Computed values

With r2SCAN meta-GGA, we obtain for Pd6Ga6Al2Cd (space group #148) an energy of mixing from Pd2Ga2Al and Pd2Ga2Cd in the P-3m1 structure of 1.454 meV/atom.